| crystal | symmetry | theory | result |
|---|---|---|---|
| rhombohedral Cd2RbBO3Cl2 | No. 155 | HSE | crystal density 3.139 g/cm^3; nearest-neighbor distance averaged over all atoms 2.014 angstrom; a-axis lattice constant 5.242 angstrom; c 29.34 angstrom; Cd–neighbour distance averaged over the 3 closest atoms 2.171 angstrom |
| rhombohedral AlGa5InP7 | No. 160 | r²SCAN | crystal density 3.986 g/cm^3; nearest-neighbor distance averaged over all atoms 2.370 angstrom; a-axis lattice constant 3.900 angstrom; c 67.09 angstrom; ⟨d⟩ from the P site to its 4 NNs 2.392 angstrom |
| monoclinic AlGa2As2P | No. 8 | r²SCAN | crystal density 4.379 g/cm^3; nearest-neighbor distance averaged over all atoms 2.396 angstrom; a-axis lattice constant 20.50 angstrom; unit cell dimension b 3.949 angstrom; c 6.506 angstrom; cell angle beta (conventional cell) 90.02 ° |
| rhombohedral NiBaBr6 | No. 166 | r²SCAN | crystal density 4.772 g/cm^3; nearest-neighbor distance averaged over all atoms 2.524 angstrom; a-axis lattice constant 10.02 angstrom; c 8.114 angstrom; mean first-shell distance at the Br site 2.411 angstrom |
| cubic Lu2MgO4 | No. 227 | r²SCAN | crystal density 7.695 g/cm^3; nearest-neighbor distance averaged over all atoms 2.115 angstrom; a-axis lattice constant 9.112 angstrom; ⟨d⟩ from the Mg site to its 4 NNs 2.072 angstrom |
| monoclinic Zn2Mg2CdS2Te3 | No. 8 | r²SCAN | crystal density 4.458 g/cm^3; nearest-neighbor distance averaged over all atoms 2.492 angstrom; a-axis lattice constant 14.14 angstrom; unit cell dimension b 4.269 angstrom; c 10.50 angstrom; cell angle beta (conventional cell) 119.7 ° |
| triclinic CdLi2SiSeS2Te | No. 1 | r²SCAN | crystal density 3.744 g/cm^3; nearest-neighbor distance averaged over all atoms 2.329 angstrom; a-axis lattice constant 5.706 angstrom; unit cell dimension b 5.751 angstrom; c 6.943 angstrom; Se–neighbour distance averaged over the 4 closest atoms 2.525 angstrom |
| monoclinic LaAg5Ba2Se5S | No. 8 | r²SCAN | crystal density 6.255 g/cm^3; nearest-neighbor distance averaged over all atoms 2.739 angstrom; a-axis lattice constant 14.41 angstrom; unit cell dimension b 4.398 angstrom; c 11.58 angstrom; cell angle beta (conventional cell) 93.89 ° |
| trigonal Al4CuAg2Rh | No. 156 | r²SCAN | crystal density 6.532 g/cm^3; nearest-neighbor distance averaged over all atoms 2.543 angstrom; a-axis lattice constant 4.213 angstrom; c 8.107 angstrom; ⟨d⟩ from the Rh site to its 11 NNs 2.688 angstrom |
| tetragonal MoLaGeN | No. 129 | GGA-PBEsol | crystal density 7.750 g/cm^3; nearest-neighbor distance averaged over all atoms 2.181 angstrom; a-axis lattice constant 3.856 angstrom; c 9.264 angstrom; ⟨d⟩ from the Mo site to its 4 NNs 2.559 angstrom |
| Cd4Br3Cl5 | Pm | r²SCAN+D3(BJ) | crystal density 4.528 g/cm^3; nearest-neighbor distance averaged over all atoms 2.678 angstrom; a-axis lattice constant 6.731 angstrom; unit cell dimension b 3.900 angstrom; c 12.28 angstrom; cell angle beta (conventional cell) 99.63 ° |
| tetragonal Cd2K3Cl7 | No. 139 | r²SCAN | crystal density 2.816 g/cm^3; nearest-neighbor distance averaged over all atoms 2.749 angstrom; a-axis lattice constant 5.200 angstrom; c 25.74 angstrom; mean first-shell distance at the K site 3.543 angstrom |